Within r²SCAN+rVV10, a Ti$_{3}$AlC$_{2}$(0001) (P6$_{3}$/mmc)/PbSe(100) (Fm$\bar{3}$m) junction (remark: this method failed a lab check: work of separation) is found to have a work of separation of 3.03 J/m². the BaTi0.75Sn0.25O3/SrSn0.5Zr0.5O3 interface (substrate: BaTi0.75Sn0.25O3(001)) was studied in a dielectric-dependent hybrid with spin–orbit coupling, where its hole barrier from the first layer into the second equals 0.675 eV, its computed first layer's gap equals 3.471 eV and its computed second layer's gap equals 6.847 eV. the interface between Ir(001) and scheelite-type LiYF$_{4}$(112) was studied in r²SCAN+rVV10 (remark: this method failed a lab check: a work of adhesion's change between two substrates), where its work of separation equals 0.55 J/m², its work of adhesion (at most twice the metal's surface energy) equals 0.55 J/m² and its contact angle equals 148 degrees. Within r²SCAN, Tl$_{3}$Ca on top of a-Al$_{2}$O$_{3}$ (remark: a learned potential made the glass) is found to have a work function of the parted electrode of 2.817 eV and a unrelaxed work of separation of 1.563 J/m². an Ir$_{4}$Si$_{5}$(001) (P2$_{1}$/m)/NiAl(111) (Pm$\bar{3}$m) junction was studied in r²SCAN+rVV10, where its work of separation equals 3.78 J/m², its shortest distance across equals 2.16 Å and its contact potential equals 0.25 eV. NiTe$_{2}$(0001) (P$\bar{3}$m1) on GeF$_{2}$(101) (P2$_{1}$2$_{1}$2$_{1}$) was studied in r²SCAN+rVV10 with HSE06 band edges (remark: this method failed a lab check: a barrier's change between two metals on one substrate), where its electron barrier equals 2.64 eV and its hole barrier equals 2.50 eV. Cr(110) on SrF2(110) (fluorite structure) was studied in r²SCAN+rVV10 with HSE06 band edges, where its electron barrier equals 2.84 eV. Within r²SCAN+rVV10, a Lu(0001) (P6$_{3}$/mmc)/V$_{2}$AlC(0001) (P6$_{3}$/mmc) junction is found to have a work of separation of 3.64 J/m², a shortest distance across of 2.76 Å and a contact potential of -1.22 eV. Within r²SCAN with HSE06's opening, amorphous SiO$_{2}$/largely crystalline HfO$_{2}$ with a mixed oxide layer of 50% Gd and 50% Ho (remark: a learned potential made the glass; 4f levels left out) is found to have a computed slab gap of 5.050 eV. a Ta$_{2}$C(01$\bar{1}$1) (P$\bar{3}$m1)/BaSrTi$_{2}$O$_{6}$(100) (I4mm) [perovskite (110)] junction was studied in r²SCAN+rVV10 (remark: this method failed a lab check: work of separation), where its work of separation equals 1.95 J/m². Within r²SCAN+rVV10 with HSE06 band edges, Ca$_{2}$Sn(100) (Pnma) grown on SiO$_{2}$(001) (I$\bar{4}$2d) is found to have a valence offset (film less substrate) of 6.97 eV and a conduction offset (film less substrate) of -0.48 eV. crystalline Nb$_{3}$WC$_{4}$ on top of a-HfO$_{2}$ was studied in r²SCAN (remark: a learned potential made the glass; this method failed its lab check), where its effective work function equals 4.105 eV. Mg(10$\bar{1}$1) (P6$_{3}$/mmc) on InBO$_{3}$(10$\bar{1}$4) (R$\bar{3}$c) was studied in r²SCAN+rVV10 with HSE06 band edges (remark: this method failed a lab check: a barrier's change between two metals on one substrate), where its electron barrier equals 0.52 eV and its hole barrier equals 4.24 eV. Within r²SCAN, the TaAl$_{3}$/Ge(001) interface is found to have an interface energy of 1.16 J/m². the PdSb/AlN(000$\bar{1}$) interface was studied in r²SCAN, where its interface energy equals 2.06 J/m². Within r²SCAN+rVV10 with HSE06 band edges, monolayer MoSe$_{2}$ on a NiTe$_{2}$ electrode (remark: this method failed a lab check: a barrier's change between two contacts, against spectra) is found to have an electron barrier of 0.807 eV and a hole barrier of 0.998 eV. TiW on top of a-ZrO$_{2}$ was studied in r²SCAN (remark: a learned potential made the glass; this method failed a lab check: effective work function on HfO₂), where its effective work function equals 3.718 eV. a CaF$_{2}$(111) (Fm$\bar{3}$m)/RbCl(100) (Fm$\bar{3}$m) junction was studied in r²SCAN+rVV10, where its work of separation equals 0.25 J/m², its shortest distance across equals 2.91 Å and its interface dipole equals 0.65 eV. the interface between Sn(100) and orthorhombic perovskite-type LaScO$_{3}$(100) was studied in r²SCAN+rVV10, where its spacing equals 2.11 Å. Within r²SCAN+rVV10, a Co$_{2}$Si(001) (Pnma)/GeO$_{2}$(10$\bar{1}$0) (P3$_{1}$21) junction is found to have a shortest distance across of 1.69 Å and an interface dipole of -0.38 eV. Within r²SCAN+rVV10, a LaTe(100) (Fm$\bar{3}$m)/ScN(100) (Fm$\bar{3}$m) junction is found to have a shortest distance across of 2.66 Å and an interface dipole of -0.18 eV. Within dielectric-dependent PBE0, an a-Si$_{0.6}$Ga$_{0.4}$O$_{1.8}$/Si gate stack (remark: a learned potential made the glass; this method failed its lab check) is found to have a computed insulator gap of 7.314 eV. Fm-3m Rb2S(110) on F-43m CuBr(110) was studied in r²SCAN+rVV10 with HSE06 band edges, where its valence offset (film less substrate) equals -1.19 eV and its conduction offset (film less substrate) equals -0.42 eV. Within r²SCAN, Bi substituting for Ge or Si at the NiSi$_{0.5}$Ge$_{0.5}$(010)/Si$_{0.5}$Ge$_{0.5}$(001) interface (at a coverage of 0.81 × 10¹⁴ atoms cm⁻²) (remark: an idealized interface; this method failed its lab check) is found to have a shift of the electron barrier (doped less clean) of -0.09 eV.